DFT results

RPBE predicts that diffusion of the substitutional Ru–Al-vacancy pair along the Σ3 (111)[1-10] STGB of CsCl-type RhAl (remark: not checked against measurements; the defect's lowest form includes an antisite, and might come apart; not relaxed in its magnetic state) has a segregation energy referenced to the identical defect in bulk RhAl (negative values favor segregation) of -1.34 eV.
HSE06 ΔSCF on r2SCAN+rVV10 geometries predicts that a surface Si atom (bonded to 3 Si, and to Mn of the adsorbate; 0.1 Å above the adsorbate-free surface's top heavy atom) beside the adsorbed product of the step Si-H* + MnCp2 → Si-Mn(C5H5)* + CpH on H-terminated Si(100)-(2×1) (one H per dimer atom) (coverage 0.85 × 10¹⁴ cm⁻²) (remark: its lab check passed, but had no case like this; the product may have lower forms) has a Si 2p3/2 binding energy (referenced to the vacuum level of the adsorbate-free surface, calibrated to one measured line) of 103.64 eV and a ΔE_B(Si 2p3/2) relative to the substrate line of -0.27 eV.
HSE06 on r2SCAN geometries predicts that a Ga atom (neighbours O at 1.82, 1.85 and 1.88 Å; nearest metal Ga at 2.91 Å; 1.63 Å from the defect) with the most spin in its sphere at an O vacancy (charge +1; the missing O was bonded to 3 Ga; nearest metals Ga at 1.6 Å, Ga at 2.1 Å, Ga at 2.2 Å, Ga at 3.1 Å and Zn at 3.3 Å) in amorphous Ga-Zn-O with Ga:Zn = 2:1 (remark: a learned potential made the glass; this form is never the stable one in HSE06) has a s-projected atomic spin population (PAW sphere) of 0.117 electrons, a p-projected spin density integrated over the atomic PAW sphere of 0.126 electrons and a d-projected spin population within the atomic PAW sphere of 0.007 electrons.
rev-vdW-DF2 predicts that the reaction 1/2 [RhCl(CO)2]2(g) + 4/3 SiH3CH3(g) → RhSi(s) + 1/3 SiHCl3(g) + 2 CO(g) + 11/6 H2(g) + 4/3 CH3(g) (remark: this method missed its lab check, putting depositions too far uphill) has a ΔG at 200 °C with each gas at 1 bar of -0.56 eV.
optB88-vdW//rev-vdW-DF2 gives the reaction of adsorbed Si₂H₆ with adsorbed F to give adsorbed SiH₃SiH₂ and adsorbed HF on Ir(211) pre-covered with 12.8 F atoms per nm² (periodic surface cell of 1.09 square nanometres) (remark: the same calculation in rev-vdW-DF2 missed its lab check on clean surfaces' barriers; the layer rearranges into a higher form than its reference, and a lower one may exist; an adsorbed state may be short-lived; an adsorbate has partly split; an earlier saddle may be higher; the top lies below the separated reactants or products) an E_a of the reverse step, with the products adsorbed apart as the reference of 1.04 eV.
r2SCAN ΔSCF on r2SCAN+rVV10 geometries predicts that a surface Co atom (bonded to 7 Si, and to Ga of the adsorbate; 0.6 Å below the adsorbate-free surface's top heavy atom) beside reacted GaCl3 (split into Cl2Ga (on Co and Si) and Cl (on Co and Si)) on clean Si-Co-Si trilayer-terminated CoSi₂(111) (coverage 0.91 × 10¹⁴ cm⁻²) (remark: its lab check passed, but had no case like this; its calibration, in a metal, may not carry over; other products may be lower) has an E_B(Co 2p3/2) (E_F = 0, calibrated to one experimental line) of 778.50 eV.
PBEsol on r2SCAN+rVV10 geometries gives a wurtzite Al₀.₆₇Sc₀.₃₃N(0001) capacitor with short-circuited Pt(111) electrodes (8 cation planes thick, ordered alloy with zigzag chains of the rarer cation, fcc Pt strained to fit the film, single domain, with 1/3 F added for each outermost cation at its top interface, polarized toward the top interface) (remark: not checked against measurements; includes any change in the interface's reconstruction) an energy change from the stoichiometric interface (relative to F2 at 0 K, uncorrected) of -2.63 eV per F added.
LC-ωPBE-D3(BJ)/SMD//B3LYP-D4 gives the reaction of Si(OH)₂F-OH with water, assisted by H₃PO₄, that cleaves its Si-O bond in aqueous solution (extra explicit waters: 3, etchant: 1 M, mechanism: associative) (remark: this method missed its lab check) a ΔG‡ at 25 °C (maximum rise in G from the reactants or any prior minimum) of 56.5 kJ/mol and a log10 of the per-bond transition state theory rate in s⁻¹ at 25 °C in 1 M etchant of 2.9.
RPBE//rev-vdW-DF2 gives CH₃CH(CH₃)NH₂ adspecies on the Al termination of Ni₂Al₃(10-11) (remark: the same calculation in rev-vdW-DF2 missed its lab check) an adsorption energy (negative values indicate binding) of -0.70 eV and a formation energy w.r.t. CH₄(g) + NH₃(g) + H₂(g) of 1.86 eV.
hybrid DFT (HSE06) gives substitutional Si on the Al site adjacent to a N vacancy in AlN (aluminum nitride) (charge +1, spin 1/2, about Cs symmetry, nucleus: Al with 3 N at 1.87 to 1.89 Å, 3.2 Å from the atom with the most spin) (remark: the isotropic part lacks core polarization) a ²⁷Al isotropic hyperfine coupling constant of 62.2 MHz and a ²⁷Al dipolar hyperfine coupling b (A_∥ = a_iso + 2b) of 7.52 MHz.
DD-r2SCAN + one-dimensional multiphonon theory with HSE06 coupling predicts that substitutional Au on the Cd site in CdTe (cadmium telluride) (net spin moment: 1 μB for charge 0, 0 μB for charge -1) (remark: from an extrapolated curve; such values missed their lab check badly, and real capture can be far faster) has a hole capture cross-section σ_p at 300 K via direct multiphonon emission, defect charge q = -1 before capture of 1.4e-16 cm².
transition-state theory with Eckart tunneling on ωB97M-V//ωB97X-D3(BJ) predicts that the gas-phase proton-transfer reaction SiHCl₂F + HF → SiHClF₂ + HCl (remark: this method missed its lab check on rates) has a log10 of the per-collision reaction probability at 100 °C in the high-pressure limit of -18.2, a log10 of the per-collision reaction probability at 200 °C in the high-pressure limit of -15.2, a log10 of the per-collision reaction probability at 300 °C in the high-pressure limit of -13.3 and a log10 of the per-collision reaction probability at 400 °C in the high-pressure limit of -11.9.
r2SCAN+rVV10 gives the etch step CCl4(g) → CCl3 (on 1 Si) + Cl (on 1 Si), where the CCl3 is held only through its Cl, with no bond from its C to the surface (CCl4 breaking its C-Cl bond) on uncovered 4H-SiC(11-20) (in-plane supercell area: 1.07 nm2) a q_Bader(Si, reacting atom) at the TS of 2.90 e and a q_Bader(Cl, reacting atom) at the TS of -0.51 e.
DFT (r2SCAN) predicts that Co replacing Al at the coincidence interface of IrAl(110) with O-terminated α-quartz SiO₂(0001) (on the most strongly compressed Al site, 1.27 nm²/solute, 10:6 matched surface cells, rotated 0°, SiO₂ strained by 1.4%/-0.6%) (remark: not checked against measurements; an idealized interface, with no sites tried inside the SiO2; the partner has distorted; the host has moments that may be an artifact) has a segregation energy relative to a substitutional site in bulk IrAl (negative = favorable segregation) of 1.71 eV.
r2SCAN on HSE06 geometries predicts that substitutional Ca on the Hf site adjacent to substitutional Ta on the Hf site in m-hafnia (charge -2, spin 1/2, about C1 symmetry, nucleus: Hf with 7 O at 2.04 to 2.24 Å, 3.58 Å from the atom with the most spin) (remark: hardly checked against measurements for such a metal; the isotropic part lacks core polarization) has an isotropic component of the ¹⁷⁷Hf hyperfine tensor of 4.57 MHz and an axial part (A∥ − A_iso)/2 of the ¹⁷⁷Hf hyperfine tensor of -0.22 MHz.
rev-vdW-DF2 gives the reaction TaBr* → Ta* + Br* on Si-terminated TaSi₂(10-12) precovered with 3.9 Cl per nm² (periodic surface cell of 1.53 square nanometres) (remark: this method puts whole depositions too far uphill; the layer rearranges into a higher form than its reference, and a lower one may exist; an adsorbed state may be short-lived) a reaction energy for separately adsorbed reactants and products of 1.31 eV.